First-principles data

With MS2, we obtain for monoclinic In₂Li₂GeSe₆ (space group Cc, #9) a ΔHf of -0.73 eV atom⁻¹.